Calculated properties

When the reaction Zn-O-H* + LaCp3 → Zn-O-La(C5H5)2* + CpH (next cycle's ligand exchange; following O-H* + ZnMe2 → O-ZnMe* + CH4 and then O-ZnMe* + H2O → O-Zn(OH)* + CH4; the grafted Zn is bonded to one O and one OH of the surface) on α-cristobalite SiO2(101) at a hydroxyl coverage of 4.9 nm⁻² (one OH per silanol Si) (A_cell = 1.63 nm²) is calculated with HSE06-D3(BJ)//r²SCAN+rVV10 (remark: not checked against measurements; includes a rearrangement of the surface; other bonds change too), the reactant adsorption energy (negative if bound) is -1.67 eV.

When a Cl atom (bonded to Si; accepting an H bond from O) of intact adsorbed Si2Cl6 on hydroxylated (-111) surface of monoclinic ZrO2 with 4.5 bridging OH groups per nm² (coverage 0.75 × 10¹⁴ cm⁻²) is calculated with HSE06 ΔSCF on r²SCAN+rVV10 geometries (remark: its lab check passed, but had no case like this; partly dissociated, with a bond stretched by over 18%; a bond of the surface opens), the Cl 2p3/2 binding energy (referenced to the vacuum level of the adsorbate-free surface, calibrated to one measured line) is 202.98 eV.

When the CHC(O)O* + O* → CC(O)O* + OH* step on the (100) surface of Rh is calculated with RPBE//rev-vdW-DF2 (remark: not checked against measurements), the ΔE of reaction with adsorbates at infinite separation is -0.18 eV.

When gaseous FeF2 (name: iron difluoride) is calculated with binary-encounter-Bethe (BEB) theory on G0W0 levels//ωB97X-D3(BJ) (remark: not checked against measurements), the total electron-impact ionization cross section at 100 eV is 5.98 Å², the total electron-impact ionization cross section at 200 eV is 5.63 Å², the total electron-impact ionization cross section at 500 eV is 3.88 Å² and the total electron-impact ionization cross section at 1000 eV is 2.52 Å².

We ran r2SCAN on B on Ga's site next to Sc on Ga's site in wurtzite GaN (space group P63mc) (charge +1, Cs symmetry) and found that its average distance between the defect B atom and 3 neighboring N atoms is 1.514 Å and its total spin magnetic moment is 1 μB.

We ran ωB97X-D3(BJ) on the reactant complex of the gas-phase ligand exchange WH2(O)Cl2 + BH3 → WH3(O)Cl + BH2Cl (singlet) and found that its H-B Mayer bond order (extra bond between the reactants) is 0.54 and its overall charge on the first reactant's atoms by Hirshfeld (stockholder) partitioning is 0.02 e.

We ran r2SCAN on cleavage through a sheet of As on Ir sites in the (111) plane of Ir (space group Fm-3m) (3.91 As per nm² or 1 per 4 primitive cells of the plane, neutral cell, cut between atomic planes 2.22 Å apart) and found that its rigid separation energy in the large-separation limit is 4.191 J/m².

We ran PBEsol on perovskite CaTiO3 with 1 In for Ti and 1 Ta for Ti in 8 formula units (lowest arrangement found, stress-free, space group P1, pseudocubic axes a ≤ b ≤ c, single domain at 0 K and fixed strain) (remark: the same calculation in r2SCAN+rVV10 missed its lab check; the cell is polar, so this may be a frozen ferroelectric's response; r2SCAN+rVV10 overestimates undoped CaTiO3's permittivity) and found that its relative permittivity εr in the a direction from the D–E chord between ±1 MV/cm is 139, its polarization change ΔP along a under 1 MV/cm applied in the dielectrically stiffer sense is 9.09 μC/cm², its dielectric energy density under 1 MV/cm applied in the less polarizable sense along a is 3.98 J/cm³, its induced polarization along the a axis at 1 MV/cm for the softer field polarity is 15.40 μC/cm² and its energy storage density at 1 MV/cm along the a axis, in the softer sense is 6.12 J/cm³.

We ran r²SCAN+rVV10//rev-vdW-DF2 on the reaction H2O* → OH* + H* on Si-terminated IrSi(011) (axes b < a < c) precovered with 5.1 OH per nm² (slab cell with a surface area of 1.57 nm²) (remark: not checked against measurements; the layer rearranges into a higher form than its reference, and a lower one may exist) and found that its ΔE of reaction with adsorbates at infinite separation is -0.11 eV.

We ran r²SCAN ΔSCF on HSE06 geometries on a Hf atom (bonded to 6 O at 1.98 to 2.36 Å; 3.7 Å into the amorphous HfO2 from the SiO2/HfO2 interface nearest the channel's lower face) in a stack of HfO2/SiO2 on s-Si0.5Ge0.5(001) (pseudomorphic to Si) (remark: atoms' shifts narrowly missed their lab check; one small model of the interface; the alloy is an ordered stand-in; a final state kept from drawing electrons into an empty level; the frozen core made Hf's shifts 21% too large in test molecules) and found that its Hf 4f chemical shift from the average binding energy in the bulk-like region of the amorphous HfO2 is -0.23 eV.

When a substitutional gold dopant complexed with a substitutional gallium dopant (Au_Si–Ga_Si) in diamond cubic Si (charge +1, spin 1/2, about Cs symmetry, nucleus: Si with 4 Si at 2.36 Å, 3.78 Å from the atom with the most spin) is calculated with DD-PBE0 on HSE06 geometries (remark: the isotropic part lacks core polarization), the ²⁹Si Fermi contact term is -8.41 MHz and the axial spin-dipolar term b of the ²⁹Si A-tensor (A∥ = a_iso + 2b) is -2.95 MHz.

When SrZrO3 in the perovskite structure with 1 La and 1 N substituting for Sr and O, respectively, per 8 f.u. (lowest-energy configuration found, zero stress, space group Pm, pseudocubic axes a ≤ b ≤ c, single-domain response at 0 K and constant strain) is calculated with LDA (remark: the same calculation in r2SCAN+rVV10 missed its lab check; the cell is polar, so this may be a frozen ferroelectric's response), the smallest principal value of the zero-frequency dielectric tensor is 32.9, the middle principal value of the diagonalised static permittivity tensor is 34.9 and the ε_static (largest eigenvalue) is 37.8.